Simulation summary

GW (G0W0@PBEsol) predicts that SnSiO4 (space group Cmmm) has a theoretical smallest direct gap of 4.168 eV. HSE06 gives MgPd2Zn (space group P4/mmm) (P4/mmm configuration, 33% heteroatomic pairs) (remark: doubtful: the k-mesh, or the interpolation on it, may be too coarse) a density of states within about 0.4 eV of the Fermi level of 0.286 states/eV per atom. PBEsol predicts that VFe8 (space group I4/mmm) ((001) biaxial strain, ε∥ = +1.5%, ε⊥ = 0) (remark: doubtful) has a mean distance to the nearest neighbour of 2.449 Å, a shortest distance from V to its first shell of neighbours of 2.455 Å and a longest distance from V to its first shell of neighbours of 2.455 Å. r2SCAN gives Zr4RhGa (space group P4/mcc) (in the Zr4CoGa lattice) a theoretical band gap of 0.00 eV. r2SCAN gives Pb4Sn3Se2Te5 (space group R3m) (-1.5% biaxial strain in the (0001) plane) a lattice constant a of 4.429 Å, a lattice constant c of 78.94 Å, a density of 7.357 g/cm³, a mean distance to the nearest neighbour of 3.085 Å, a shortest distance from Sn to its first shell of neighbours of 2.950 Å and a longest distance from Sn to its first shell of neighbours of 3.272 Å. rVV10 predicts that Cu2MnGeS4 (space group I-42m) (biaxially strained by +2% in the (001) plane) has a volume of 19.9 Å³ per atom. MACE-MPA-0 (machine-learned potential) predicts that weberite-type Ag2Te2O7 (biaxially strained by +0.75% in the (001) plane) has a volume of 13.6 Å³ per atom. HSE06+D3 predicts that β-InSe (under +2.4% shear between [1-100] and [11-20]) has a mean distance to the nearest neighbour of 2.634 Å, a shortest distance from In to its first shell of neighbours of 2.634 Å and a longest distance from In to its first shell of neighbours of 2.789 Å. r2SCAN predicts that BaZn2Si (space group R3m) has a volume of 23.8 Å³ per atom. r2SCAN predicts that K2TeAt6 (space group I4/m) has a volume of 46.4 Å³ per atom. r2SCAN gives HfWCSi (space group R3m) (at 5 GPa) a volume of 13.9 Å³ per atom. PBEsol gives Co5PdPt2 (space group R3m) a volume of 12.4 Å³ per atom.